Computed values

- intermetallic Li3Ni4IrGa2 [#166]: r²SCAN crystallographic density Dx 8.60 g/cc, cohesive energy of the solid 3.85 eV/atom, DOS(EF) 0.34 per eV per atom
- ReTeSe [#216]: r²SCAN crystallographic density Dx 9.58 g/cc, cohesive energy of the solid 4.42 eV/atom
- C11b HfPd2: r²SCAN crystallographic density Dx 12.87 g/cc, decomposition energy (negative if stable) 9 meV/atom, cohesive energy of the solid 5.67 eV/atom, DOS(EF) 0.58 per eV per atom
- NiRhP [P-62m]: r²SCAN crystallographic density Dx 9.01 g/cc, decomposition energy (negative if stable) 71 meV/atom, cohesive energy of the solid 5.13 eV/atom, DOS(EF) 0.42 per eV per atom